Simulation summary

compound & space group & system & theory & remark & ionisation energy [eV] \\
\hline
magnesium nickel oxide (Mg7NiO8) & P4/mmm, No. 123 & (100) facet, top layer Mg3NiO4, then Mg4O4, from the bulk band edges & r²SCAN+U & - & 5.24 \\
triclinic SmBO3 & - & (010) facet, top layer O, then O and SmB, from the bulk band edges & HSE06 hybrid DFT & 4f levels left out & 8.39 \\
bismuth scandium oxide (BiScO3) & C2/m, No. 12 & (010) facet, top layer BiScO3, then BiScO3, from the bulk band edges & HSE06 hybrid DFT & - & 5.36 \\
rhombohedral Sb2Te3 & R-3m & (01-18) surface, ending in Te over Sb, from the bulk band edges & HSE06 hybrid DFT & - & 4.64 \\
sodium calcium indium phosphide (Na3Ca3InP4) & P6_3mc, No. 186 & (21-30) facet, top layer Na (out of NaCa), then Ca, Na (out of NaInP), P, P, NaCa, P, InP (out of NaInP), Ca (out of NaCa) and NaCa, from the bulk band edges & r2SCAN meta-GGA & - & 2.63 \\
alpha-MnSO4 & - & (110) facet, top layer half a layer of Mn, then O, from the bulk band edges & HSE06 hybrid DFT & - & 7.24 \\
HfSiO4 & I4_1/amd, No. 141 & (101) facet, top layer Hf, then 2 O, from the bulk band edges & HSE06 hybrid DFT & - & 7.21 \\
ZnGa2SiAs4 & I-42m, No. 121 & (001) facet, top layer half a layer of Ga, then 2 As, from the bulk band edges & HSE06 hybrid DFT & - & 4.97 \\
silver copper fluoride (Ag2CuF4) & Cmmm, No. 65 & (111) facet, top layer half a layer of Ag, then F, from the bulk band edges & HSE06 hybrid DFT & - & 7.36 \\
tetragonal perovskite SrTaO2N & - & (100) facet, top layer O, then SrTaN, from the bulk band edges & HSE06 hybrid DFT & - & 5.36 \\
Ba3Zn6Si4TeO20 & C2/m, No. 12 & (100) facet, top layer 2 O, then O, from the bulk band edges & r2SCAN meta-GGA & - & 7.34 \\
Cs3SbS4·H2O & P21/c & (010) surface, ending in half a plane of S over Cs, Cs, H, Cs, HO, 3 S, Sb, Sb, 3 S, HO, Cs, H, Cs, Cs and 2 S, from the bulk band edges & HSE06 hybrid DFT & - & 5.71 \\
YMoB4 & Pbam & (100) surface, ending in B (out of YMoB) over B, YMo (out of YMoB), B, B, B, B, YMoB, B, B, YMoB and B, from the bulk band edges & r2SCAN meta-GGA & - & 4.46 \\
syngenite K2Ca(SO4)2·H2O & - & (001) facet, top layer O, then O and S, from the bulk band edges & r2SCAN meta-GGA & - & 7.13 \\
Sr5Ge2N6 & C2/c & (110) surface, ending in N over Sr, GeN, Sr, N and Sr, from the bulk band edges & r2SCAN meta-GGA & - & 2.72 \\
bismuth zirconium oxide (BiZrO4) & P-1, No. 2 & (01-1) facet, top layer O, then O and O, from the bulk band edges & HSE06 hybrid DFT & - & 6.68 \\